Calculated properties

Calculations on Na3AlP2 [C2/c, #15] with GLLB-SC yield a conduction-band effective mass of 0.55 mₑ.
Calculations on zirconium(IV) oxide [I4_1/amd, #141] (at the lattice parameters of TiO2) with SCAN yield a conduction-band effective mass of 0.48 mₑ.